First-principles data

Interstitial N in diamond cubic Si in Fd-3m (charge 0, Cs symmetry) was studied in r2SCAN, where its mean distance from N to 3 Si neighbours (for the defect's N, 64-site cell, one k-point) equals 1.753 Å and its net spin moment equals 1 μB.